substrate-free HfO2 film with a thickness of 6 cation layers, cut parallel to the (111) plane of the polar Pca21 crystal, P along c, +P face capped with 1 OH⁻ and −P face with 1 H⁺, 2 Y substituting Hf plus 1 O vacancy per 45 Å² cell, dopants at the film center by PBEsol on r2SCAN+rVV10 geometries (remark: not checked against measurements; sensitive to the arrangement of H; its sign can depend on which middle layer the dopants took) → change in E_vac(positive polar face) − E_vac(negative polar face) due to doping 0.03 eV
substrate-free ZrO2 film with a thickness of 6 cation layers, cut parallel to the (001) plane of the polar Pca21 crystal, polar axis: c, cell: 1x2 (53 Å²), adsorbates per cell: 2 each of OH⁻ (positive face) and H⁺ (negative face), dopants per cell: 2 Y on Zr sites (middle layers), O vacancies per cell: 1 by PBEsol on r2SCAN+rVV10 geometries (remark: not checked against measurements; the doped film is only metastable; includes a rearrangement of a face; sensitive to the arrangement of H; its sign can depend on which middle layer the dopants took) → change in E_vac(positive polar face) − E_vac(negative polar face) due to doping -1.31 eV
substrate-free Hf0.5Zr0.5O2 film with a thickness of 6 cation layers, cut parallel to the (111) plane of the polar Pca21 crystal, polar axis c, Hf and Zr in alternate planes, with 1 × (OH⁻ added on the positive face and H⁺ added on the negative face), doped with 2 N for O and 1 O vacancy per 45 Å² cell, dopants in the outermost cation layer at the polarization's negative face by r2SCAN+rVV10 (remark: not checked against measurements; includes a lasting rearrangement of the host; sensitive to the arrangement of H) → change in E_vac(positive polar face) − E_vac(negative polar face) due to doping -0.30 eV